{"formula": "elpasolite FeNaRb2F6", "case": "Rb-site K, sublattice concentration 1/8", "xc": "r2SCAN", "lattice constant a [Å]": 8.402, "mean dopant-site bond length (CN = 12) [Å]": 2.946, "atomic volume change ΔΩ/Ω_0 [%]": -0.694}
{"formula": "W2MoGe2Si4", "sg": "Fmm2, No. 42", "xc": "PET-OMAD-S (machine-learned potential)", "lowest zone-center optical phonon frequency (negative if imaginary) [cm^-1]": 126.4}
{"formula": "CeHfN2", "case": "thin film exposing the (110) face, about 7 Å thick ({100} on the underlying cubic axes), with Lu for the outermost Ce", "xc": "PBEsol", "density of states within about 0.2 eV of the Fermi energy [states/eV per atom]": 0.360}
{"formula": "hafnium ditelluride", "sg": "P-3m1, No. 164", "case": "H_i^{0}, 27-atom cell, Hf-rich", "xc": "MACE-MPA-0 (machine-learned potential)", "remark": "doubtful: it includes the strain energy of another functional's geometry", "defect formation enthalpy ΔH_f [eV]": 0.32}